Br3Ce (Cmcm, no. 63)
functional: rev-vdW-DF2
mean atomic volume: 29.9 Å³ per atom